[DD-PBE0] O vacancy holding two H in amorphous InGaZnO4, Fermi level at the conduction-band minimum, relative to ½O2 and ½H2 (remark: a learned potential made the glass; not checked against measurements): standard deviation of the defect formation energy across sites (q = +2) = 0.41 eV